compound & symmetry & experiment & theory & result \\
\hline
ordered In$_{0.875}$Al$_{0.125}$As & F$\bar{4}$3m & - & r²SCAN+rVV10 and r²SCAN & orientationally averaged clamped-ion permittivity 11.97 \\
AgCuIn$_{2}$S$_{4}$ & I$\bar{4}$ & - & DFT-r2SCAN & orientationally averaged clamped-ion permittivity 8.18 \\
kesterite Ag$_{2}$ZnSnTe$_{4}$ & - & - & DFT-r2SCAN & orientationally averaged clamped-ion permittivity 11.20; isotropic average of the static dielectric tensor 13.3; mean polar optical phonon energy 20 meV; ⟨ħω_ph⟩ 13 meV \\
AgCuGa2Se4 & I-4 & - & DFT-r2SCAN & orientationally averaged clamped-ion permittivity 8.94 \\
GeTeSe & P1 & - & r²SCAN+rVV10 and r²SCAN & orientationally averaged clamped-ion permittivity 13.03 \\
Cu4In3AlSe8 & P1 & - & DFT-r2SCAN & orientationally averaged clamped-ion permittivity 10.07 \\
ordered Hg$_{0.5}$Zn$_{0.5}$Te & Pmn2$_{1}$ & - & r²SCAN+rVV10 and r²SCAN & orientationally averaged clamped-ion permittivity 10.44 \\
sodalite-type Sr$_{4}$Al$_{6}$O$_{12}$(SO$_{4}$) & I$\bar{4}$3m & - & DFT-r2SCAN & orientationally averaged clamped-ion permittivity 2.52 \\
1T-PtS$_{2}$ & P$\bar{3}$m1 & - & DFT-r2SCAN & orientationally averaged clamped-ion permittivity 14.90; isotropic average of the static dielectric tensor 16.2; mean polar optical phonon energy 40 meV; ⟨ħω_ph⟩ 31 meV \\
ZnSO$_{4}$ & Pnma & - & DFT-r2SCAN & orientationally averaged clamped-ion permittivity 2.86 \\
Ba$_{2}$BiScO$_{5}$ & Cmc2$_{1}$ & - & DFT-r2SCAN & orientationally averaged clamped-ion permittivity 4.68 \\
CsAuSe$_{3}$ & C2/c & - & DFT-r2SCAN & orientationally averaged clamped-ion permittivity 6.70; isotropic average of the static dielectric tensor 9.3; mean polar optical phonon energy 9 meV; ⟨ħω_ph⟩ 13 meV \\
ordered CuIn$_{0.5}$Al$_{0.5}$Se$_{2}$ & I$\bar{4}$ & - & DFT-r2SCAN & orientationally averaged clamped-ion permittivity 8.57 \\
hexagonal WO$_{3}$ & P6/mmm & WO3 (P21/c): electronic permittivity 5 (300 K) & DFT-r2SCAN & orientationally averaged clamped-ion permittivity 6.72 \\
In$_{4}$GeS$_{4}$ & Pa$\bar{3}$ & - & DFT-r2SCAN & orientationally averaged clamped-ion permittivity 7.39 \\
Ge2Sb2Se5 & P-3m1 & - & r²SCAN+rVV10 and r²SCAN & orientationally averaged clamped-ion permittivity 28.04 \\
Ag$_{2}$SnTeS$_{2}$ & Cmc2$_{1}$ & - & r²SCAN+rVV10 and r²SCAN & orientationally averaged clamped-ion permittivity 9.03 \\
BeCdSn$_{2}$As$_{4}$ & I$\bar{4}$2m & - & r²SCAN+rVV10 and r²SCAN & orientationally averaged clamped-ion permittivity 13.70 \\
IrGeP & Pmn2$_{1}$ & - & DFT-r2SCAN & orientationally averaged clamped-ion permittivity 19.80 \\
ordered CuInTe$_{0.5}$S$_{1.5}$ & C2 & - & DFT-r2SCAN & orientationally averaged clamped-ion permittivity 10.14 \\
BaAgAuSiTe$_{4}$ & C2 & - & r²SCAN+rVV10 and r²SCAN & orientationally averaged clamped-ion permittivity 10.14 \\
Ba$_{5}$Bi$_{2}$O$_{2}$ & P4/mmm & - & r²SCAN+rVV10 and r²SCAN & orientationally averaged clamped-ion permittivity 8.39 \\
Ag$_{2}$ZnSiTe$_{4}$ & I$\bar{4}$2m & - & r²SCAN+rVV10 and r²SCAN & orientationally averaged clamped-ion permittivity 9.73 \\
As2CuYZn & P3m1 & - & DFT-r2SCAN & orientationally averaged clamped-ion permittivity 16.94 \\